Calculated properties

Formula	Symmetry	Method	Electron-phonon resistivity at 300 K [μΩ-cm]
MgBeSi	P6_3/mmc, No. 194	DFT (r2SCAN)	26.0
LaCoIn5	P4/mmm, No. 123	DFT (PBEsol)	13.9
YCuSi	P63/mmc	DFT (PBEsol)	38.3
YbGaSn	P6_3/mmc, No. 194	DFT (PBEsol)	27.3
ScNi2Al	Fm-3m	DFT (PBEsol)	13.0
Nb3N4	I-4m2, No. 119	DFT (r2SCAN)	150.2
Li2IrPt	Imm2, No. 44	DFT (PBEsol)	8.6
Ni2HfSb	P63/mmc	DFT (r2SCAN)	47.8
Ni3Be2Zn	P4/mmm, No. 123	DFT (r2SCAN)	4.3
LaPdP	P6_3/mmc, No. 194	DFT (PBEsol)	54.7
Sc3TcAg2	P4/mmm, No. 123	DFT (r2SCAN)	20.5
YCu2Si2	I4/mmm	DFT (PBEsol)	9.2
LiMoN2	R3m, No. 160	DFT (PBEsol)	124.8
ScMgCd2	Fm-3m, No. 225	DFT (PBEsol)	10.1
TaGaAl2	I4/mmm, No. 139	DFT (r2SCAN)	21.1
CaPd6Pb	Fm-3m, No. 225	DFT (PBEsol)	25.1
LuScIr2	Fm-3m, No. 225	DFT (r2SCAN)	3.5
Ba4InSn3	Pmm2, No. 25	DFT (r2SCAN)	91.6
ScBC	P-6m2	DFT (r2SCAN)	7.6
Y3InBr3	Pm-3m, No. 221	DFT (r2SCAN)	38.2
Hf2SnB2	P6_3/mmc, No. 194	DFT (r2SCAN)	8.3
Pd3CdPbS2	R-3m	DFT (PBEsol)	37.0
AuCdSb	F-43m, No. 216	DFT (r2SCAN)	24.0
ScVGeH	I4/mmm, No. 139	DFT (r2SCAN)	22.5